DFT results

[r2SCAN meta-GGA] the Al-terminated θ-CuAl2(110) / 7 atomic planes of N-terminated rock-salt TiN(111) / Al-terminated θ-CuAl2(110) junction, listed from the bottom up, matched at 7:19:7 surface cells, strained by up to 1.8%, each crystal's close-packed rows turned from the last one's by 10° then 10° (remark: an idealized interface; a layer is distorted or partly rebuilt; a lower structure may exist): net Bader charge of the lower CuAl2 layer normalised by area = 12.9 e/nm², net Bader charge per unit area of the TiN = -25.9 e/nm², net Bader charge per unit area of the upper CuAl2 = 12.9 e/nm²